{"compound": "As2Se2S", "space_group": "C2/m", "method": "r2SCAN+rVV10 and r2SCAN", "conduction-band Fröhlich electron–phonon coupling constant": 0.519, "polaronic binding energy of a conduction electron [meV]": 12, "electron polaron mass [mₑ]": 0.22, "αh": 1.02, "hole polaron binding energy [meV]": 24, "hole polaron effective mass [mₑ]": 0.98}
{"compound": "CaAl2Si2", "space_group": "P-3m1", "system": "negative charge carriers (e⁻)", "method": "r2SCAN with spin–orbit coupling", "remark": "The undoped crystal's own electrons and holes change the coefficient by 10 μV/K or more up to 10²⁰ per cm³ at 300 K, up to 10²⁰ at 600 K and up to 10²¹ at 900 K, and the second set's often at heavier doping and lower temperature too. Those values hang on the overlap, and on giving electrons and holes the same relaxation time. r2SCAN can close a real gap. HSE06 gives these bands no gap", "Seebeck coefficient S at T = 300 K and doping concentration 1e+18 cm⁻³ [uV/K]": -25, "Seebeck coefficient S at T = 300 K and doping concentration 1e+19 cm⁻³ [uV/K]": -26, "Seebeck coefficient S at T = 300 K and doping concentration 1e+20 cm⁻³ [uV/K]": -30, "Seebeck coefficient S at T = 300 K and doping concentration 1e+21 cm⁻³ [uV/K]": -28}
{"compound": "Sr2Ag2TeSF2", "space_group": "P4mm", "method": "r2SCAN", "maximum polar-mode LO frequency ωLO [1/cm]": 359}
{"compound": "Cu3MgScSe4", "space_group": "P-43m", "method": "r2SCAN", "remark": "without LO-TO splitting", "ω_max(Γ) [1/cm]": 331}
{"compound": "niobium(V) oxide", "space_group": "P212121", "method": "r2SCAN", "vibrational free energy at 50 K [meV per atom]": 71, "vibrational free energy at 100 K [meV per atom]": 69, "vibrational free energy at 200 K [meV per atom]": 60, "vibrational free energy at 298 K [meV per atom]": 44, "vibrational free energy at 600 K [meV per atom]": -41, "vibrational free energy at 1000 K [meV per atom]": -209}
{"compound": "CrSnSe3", "space_group": "P21/m", "method": "r2SCAN+rVV10", "root-mean-square displacement of selenium atoms along a at 298 K [Å]": 0.096, "rms displacement of Se along the b axis at 298 K [Å]": 0.096, "rms displacement of Se along c at 298 K [Å]": 0.101}
{"compound": "Be2Ge2AsP3", "space_group": "C2", "method": "r2SCAN", "centre of the most intense infrared absorption band [1/cm]": 594, "highest infrared intensity among the vibrational modes [km/mol]": 423, "total infrared absorption intensity [km/mol]": 1708, "maximum polar-mode LO frequency ωLO [1/cm]": 607}
{"compound": "AgMgGaTe3", "space_group": "Cm", "method": "r2SCAN+rVV10 and r2SCAN", "maximum squared thickness-shear coupling factor [%]": 0.5, "largest effective transverse piezoelectric coefficient of a clamped film [C m⁻²]": 0.11, "maximum thin-film energy harvesting figure of merit [GPa]": 0.1}